Calculated properties

* cubic yttria, Zr–Zr complex (ZrY–ZrY), charge -1, spin 1/2, on the Y site with 6 O at a mean 2.28 Å and the Y site with 6 O at a mean 2.28 Å, about C1 symmetry, nucleus: Y with 6 O at 2.25 to 2.36 Å, 3.76 Å from the atom with the most spin: HSE06 (remark: hardly checked against measurements for such a metal; the isotropic part lacks core polarization) smallest-magnitude principal value of the ⁸⁹Y hyperfine tensor -1.13 MHz, ⁸⁹Y hyperfine A-tensor eigenvalue of second-largest magnitude -1.49 MHz, ⁸⁹Y HFC principal value (largest in magnitude) -5.46 MHz
* gaseous GaMe2(OiPr), name: isopropoxodimethylgallium: G0W0@ωB97X-D3(BJ)//ωB97X-D3(BJ) (remark: not checked against measurements) binding energy of the occupied level numbered 2 from the HOMO, degenerate sets counted once 9.8 eV, binding energy of the occupied level numbered 3 from the HOMO, degenerate sets counted once 10.4 eV, binding energy of the occupied level numbered 4 from the HOMO, degenerate sets counted once 12.2 eV, binding energy of the occupied level numbered 5 from the HOMO, degenerate sets counted once 12.5 eV, binding energy of the occupied level numbered 6 from the HOMO, degenerate sets counted once 12.8 eV, binding energy of the occupied level numbered 7 from the HOMO, degenerate sets counted once 13.6 eV
* non-crystalline In–Ga–Zn oxide with [In]:[Ga]:[Zn] = 1:4:1, O atom (bonded to 1 In, 2 Ga and 1 Zn; 2.96 Å from the defect) at an O vacancy holding one H (charge -1; as H on metal; the missing O was bonded to 3 Ga; nearest metals Ga at 1.7 Å, Ga at 1.7 Å, Ga at 1.7 Å, Ga at 3.5 Å and Ga at 3.7 Å): HSE06 on r2SCAN geometries (remark: such values missed their lab check; a learned potential made the glass; metals trap two of the electrons, and in HSE06 such forms are almost never as stable as charge +1) ¹⁷O quadrupole coupling constant (C_Q) 2.35 MHz
* YF₃ surface with (010) orientation, reaction Y(Me2amd)3* → Y vacancy + Y(Me2amd)3(g) (Me2amd = N,N'-dimethylacetamidinate) at a top Y atom (originally bonded to 8 F), 1.66 nm² cell: rev-vdW-DF2//r2SCAN+rVV10 (remark: not checked against measurements; a state may be metastable) E_des of the etch product 2.86 eV
* baddeleyite (zirconium dioxide), N–La complex (NO–LaZr), charge +1, spin 1/2, on the O site with 3 Zr at a mean 2.09 Å, about C1 symmetry, nucleus: Zr with 7 O at 2.04 to 2.31 Å, 3.15 Å from the atom with the most spin: DD-PBE0 on HSE06 geometries (remark: the isotropic part lacks core polarization) ⁹¹Zr dipolar hyperfine term T (A∥ = a_iso + 2T) -2.84 MHz
* IGZO (InGaZnO₄) (P2/m, No. 10), vacancy–vacancy complex (VO–VO), Ga and Zn ordered in rows, charge +1, spin 1/2, on the O site with 3 In and 1 Zn at a mean 2.12 Å and the O site with 3 In and 1 Zn at a mean 2.12 Å, about C2h symmetry, nucleus: Zn with 4 O at 1.93 to 2.17 Å, 3.75 Å from the atom with the most spin, mean of 2 alike: PBEsol on HSE06 geometries (remark: this charge is never the stable one; the isotropic part lacks core polarization) isotropic hyperfine coupling constant of ⁶⁷Zn 20.9 MHz, axial component (A∥ − A_iso)/2 of the ⁶⁷Zn hyperfine tensor 1.56 MHz
* Sr-doped polar orthorhombic Hf₀.₅Zr₀.₅O₂ (Pca2₁) with Sr on 3.12% of cation sites and charge-compensating vacancies on 1.56% of O sites, (111) film at +1% biaxial strain, one quasi-random Zr16Hf15SrO63 cell, uniform polarization reversal with oxygen crossing the cation planes, through Pbcm: r²SCAN (remark: not checked against measurements) ferroelectric switching barrier 161.5 meV per formula unit, energy of the polarization-reversed state with respect to the starting state, for a fixed dopant arrangement 0.5 meV per formula unit, half the switched polarization along c 68.0 μC/cm²
* sapphire (aluminum oxide), Cl–C complex (ClO–CAl), charge +1, spin 1/2, about C1 symmetry: DD-PBE0 on HSE06 geometries spin population summed over all Al atoms 0.04 electrons, spin population summed over all C atoms 0.70 electrons, spin population summed over all Cl atoms 0.05 electrons, spin population summed over all O atoms 0.21 electrons